## PtAgAu2Sn6 (space group P21/c)
r²SCAN results
PDOS(E_F) of platinum 5d orbitals per eV per atom of Pt: 0.18
PDOS(E_F) of silver 4d orbitals per eV per atom of Ag: 0.057
PDOS(E_F) of gold 5d orbitals per eV per atom of Au: 0.083
PDOS(E_F) of tin 5s orbitals per eV per atom of Sn: 0.069
PDOS(E_F) of tin 5p orbitals per eV per atom of Sn: 0.41

## Sr8PtAu2N (space group P2/m)
r²SCAN results
ΔH_f: -0.6 eV atom⁻¹

## CsKHgO2 (space group I4mm)
r²SCAN results
effective mass of holes in the a–b plane: 1.7 m₀
hole mass parallel to the c-axis: 2.8 m₀

## Ni₂Pt (space group I4₁/amd, no. 141)
HSE results
calculated energy gap: 0.0 eV

## SrAg₆Sn₆ (space group Immm, no. 71)
r²SCAN results
product of resistivity and electron mean free path along the least favourable axis: 24.0 ×10⁻¹⁶ Ω m²

## Mg₂Pt₃O₈ (space group C2/m, no. 12)
HSE results
calculated direct gap E_g^dir: 3.16 eV
calculated E_gap with SO coupling: 3.12 eV
calculated E_g^dir (with SOC): 3.23 eV

## ScMn₆Sn₄Ge₂ (space group Amm2, no. 38)
r²SCAN results
average volume per atom: 18 A^3/atom

## Y₄C₂BiSb (space group P6̄m2, no. 187)
r²SCAN results
absorptive part of the interband relative permittivity at 3 eV: 7.1
absorptive part of the interband relative permittivity at 5 eV: 8.1

## Rb₃PmSm₂S₆ (space group C2/m, no. 12)
r2SCAN+rVV10 results
Bader partial charge averaged over Rb sites: 0.80 e
Bader partial charge averaged over Pm sites: 1.96 e
Bader partial charge averaged over Sm sites: 1.96 e
Bader partial charge averaged over S sites: -1.38 e

## alpha-BeCl₂ (space group Ibam, no. 72)
r2SCAN+rVV10 shifted to the HSE06 gap results
lowest photon energy with direct absorption coefficient α_dir ≥ 1 μm⁻¹: 8.30 eV
calculated optical absorption onset relative to E_g: 0.45 eV
lowest photon energy with direct absorption coefficient α_dir ≥ 10 μm⁻¹: 8.69 eV
absorption coefficient at 589 nm from direct transitions: 0.00 per μm
photovoltaic efficiency limit of a 0.5 μm film from direct optical transitions: 0.0 %

## TaNbIrPd (space group Pmmm), 193Ir Mössbauer spectrum
r²SCAN results
δ_IS (Ir, rel. to Ir metal): 1.16 mm/s

## ZrPd₄Zn₃ (space group R3̄m, no. 166)
r²SCAN results
unscreened Drude plasma energy: 5.22 eV
smallest eigenvalue of the unscreened plasma frequency tensor: 4.60 eV
lowest volume plasmon energy E_p: 11.87 eV
solar absorptance of an opaque sample: 40 %
visible light transmittance of a 10 nm film: 28 %
hyperbolic window width: 0.00 eV

## Mg₄SnSb (space group P4/mmm, no. 123)
r²SCAN results
Bader partial charge averaged over Mg sites: 1.47 e
Bader partial charge averaged over Sn sites: -3.17 e
Bader partial charge averaged over Sb sites: -2.70 e

## HoPdGa (space group Pnma)
r²SCAN results
unscreened Drude plasma energy: 4.00 eV
smallest eigenvalue of the unscreened plasma frequency tensor: 3.20 eV
lowest volume plasmon energy E_p: 13.59 eV
−Re(ε)/Im(ε) at a wavelength of 633 nm: 0.48
solar absorptance of an opaque sample: 39 %
visible light transmittance of a 10 nm film: 36 %

## La₅Sn₃N (space group P6₃/mcm, no. 193)
r²SCAN results
n(Sn 5p) per atom summed over filled states: 3.0
Sn 5p-band center vs. E_F (occupied states): -1.24 eV
n(N 2p) per atom summed over filled states: 4.0
N 2p-band center vs. E_F (occupied states): -2.62 eV

## La₂Cu₂I (space group P6̄m2, no. 187)
r2SCAN+rVV10 results
mean Bader basin volume V_Bader of La: 25.7 Å³
mean Bader basin volume V_Bader of Cu: 20.1 Å³
mean Bader basin volume V_Bader of I: 43.8 Å³

## Y₃IrB₇ (space group Cmcm, no. 63)
r²SCAN results
total DOS at the Fermi energy calculated with SOC: 0.21 per eV per atom
cohesion energy calculated with SO coupling: 6.30 eV atom⁻¹

## CuFeV₄O₁₂ (space group C2, no. 5)
r2SCAN+U shifted to the HSE06 gap results
n(0): 2.58
high-frequency dielectric constant ε_∞: 6.66
RI at 589 nm: 2.51
Δn (long-wavelength limit): 0.335
double refraction for 589 nm light: 1.029
lowest photon energy with direct absorption coefficient α_dir ≥ 1 μm⁻¹: 1.14 eV

## Mg8PtGe2 (space group C2/m)
r²SCAN results
bulk modulus: 55 GPa

## MnPd₄Al₃ (space group R3̄m, no. 166)
r²SCAN results
logarithmic derivative of the magnetic moment with respect to volume: 0.27
bulk modulus B: 160 GPa

## YMg₂CuAu₄ (space group R3̄m, no. 166)
r²SCAN results
V_zz(Y): -1.43 ×10²¹ V/m²
quadrupole asymmetry parameter for yttrium: 0.00
V_zz(Mg): 1.40 ×10²¹ V/m²
quadrupole asymmetry parameter for magnesium: 0.00
size of the Mg NMR quadrupolar coupling C_Q: 6.72 MHz
highest ν_NQR(Mg): 2.02 MHz

## Ba(AsF₆)F (space group P1̄, no. 2)
GW (G₀W₀@r2SCAN) results
calculated energy gap: 9.0 eV

## Li₂CeThSe₄ (space group P2/m, no. 10)
r²SCAN results
calculated E_gap with SO coupling: 0.00 eV

## ordered Ti₂In₀.₅Al₀.₅N (space group P6̄m2, no. 187)
r²SCAN results
n(Al 3p) per atom summed over filled states: 2.4
Al 3p-band center vs. E_F (occupied states): -2.93 eV
n(N 2p) per atom summed over filled states: 4.1
N 2p-band center vs. E_F (occupied states): -5.62 eV